First-principles data

PET-OMAD-S (machine-learned potential) run on LaY₃Pt₄Bi₄ [Cm] finished: lowest optical phonon at the zone centre (negative if imaginary) = 56.31 cm⁻¹
GFN1-xTB (tight binding) run on anatase TiO₂ [I4₁/amd], -2% biaxial strain parallel to (100) finished: lowest optical phonon at the zone centre (negative if imaginary) = -42.56 cm⁻¹
r²SCAN run on hexagonal WSi2 [P6222], +2% biaxial strain in the (11-20) plane, other dimensions held finished: lowest optical phonon at the zone centre (negative if imaginary) = 146.4 cm⁻¹
GGA-PBEsol run on V2HfCN2 [I4/mmm] finished: lowest optical phonon at the zone centre (negative if imaginary) = 126.3 cm⁻¹
SevenNet-l3i5 (machine-learned potential) run on CaTi₂ZrO₆ [Fm3̄m] finished: lowest optical phonon at the zone centre (negative if imaginary) = -315.9 cm⁻¹
GGA-PBEsol run on Sc4Ga3N7 [C2/m] finished: lowest optical phonon at the zone centre (negative if imaginary) = 43.13 cm⁻¹
PET-OMat-S (machine-learned potential) run on IrRhNiAl₃ [P4mm] finished: lowest optical phonon at the zone centre (negative if imaginary) = 99.30 cm⁻¹
Stillinger-Weber (force field) run on ordered ZnSe₀.₂₅Te₀.₇₅ [R3m] finished: lowest optical phonon at the zone centre (negative if imaginary) = 44.68 cm⁻¹
GGA-PBEsol run on AsNbO₄ [P1̄] finished: lowest optical phonon at the zone centre (negative if imaginary) = 68.52 cm⁻¹, mean electronic relative permittivity = 5.500, long-wavelength refractive index (mean over directions) = 2.345
GGA-PBEsol run on SrBiSbO₆ [P312], at a pressure of 5 GPa finished: lowest optical phonon at the zone centre (negative if imaginary) = 98.00 cm⁻¹, mean electronic relative permittivity = 4.034, long-wavelength refractive index (mean over directions) = 2.008, birefringence (extraordinary less ordinary index) = -0.259
PET-OMat-S (machine-learned potential) run on Hf₂VC₃ [I4/mmm] finished: lowest optical phonon at the zone centre (negative if imaginary) = 134.4 cm⁻¹
MACE-MPA-0 (machine-learned potential) run on Hf₂Zr₃VN₆ [C2] finished: lowest optical phonon at the zone centre (negative if imaginary) = 53.53 cm⁻¹
DFT-LDA run on InLiO [P4/mmm], +1% biaxial strain parallel to (001) finished: lowest optical phonon at the zone centre (negative if imaginary) = 72.85 cm⁻¹
SevenNet-0+D3(BJ) (machine-learned potential) run on YLuO3 [R-3c] finished: lowest optical phonon at the zone centre (negative if imaginary) = -202.1 cm⁻¹
r²SCAN run on Ti₂CrPt [Fm3̄m] finished: lowest optical phonon at the zone centre (negative if imaginary) = 205.9 cm⁻¹
GGA-PBE run on ordered Sn₀.₂₅Si₀.₂₅Ge₀.₅ [P3m1], -1.2% axial strain in the [112̄0] direction finished: lowest optical phonon at the zone centre (negative if imaginary) = 40.88 cm⁻¹
BLYP run on SrIn₂TiO₆ [R32] finished: lowest optical phonon at the zone centre (negative if imaginary) = -293.5 cm⁻¹
PET-OMat-S (machine-learned potential) run on AgFeP [P-62m] finished: lowest optical phonon at the zone centre (negative if imaginary) = -94.00 cm⁻¹
DFT-LDA run on TaSbO₅ [Pm] finished: lowest optical phonon at the zone centre (negative if imaginary) = 69.94 cm⁻¹, mean electronic relative permittivity = 4.582, long-wavelength refractive index (mean over directions) = 2.141
r²SCAN run on Li3VO4 [Pmn21] finished: lowest optical phonon at the zone centre (negative if imaginary) = 145.1 cm⁻¹, mean electronic relative permittivity = 3.063, long-wavelength refractive index (mean over directions) = 1.750
GGA-PBEsol run on rhombohedral Al₄C₃ [R3̄m], ε = +3% along [0001], all other strain components zero finished: lowest optical phonon at the zone centre (negative if imaginary) = 166.6 cm⁻¹
PET-OMat-S (machine-learned potential) run on Ag₂MnSi [Fm3̄m] finished: lowest optical phonon at the zone centre (negative if imaginary) = 108.9 cm⁻¹
PET-MAD-S 1.6 (machine-learned potential) run on LaIr3Si2 [P6/mmm], on the lattice of LaIr3Ge2 finished: lowest optical phonon at the zone centre (negative if imaginary) = 10.85 cm⁻¹
GGA-PBEsol run on PdCuAl₂ [P3̄m1] finished: lowest optical phonon at the zone centre (negative if imaginary) = 142.7 cm⁻¹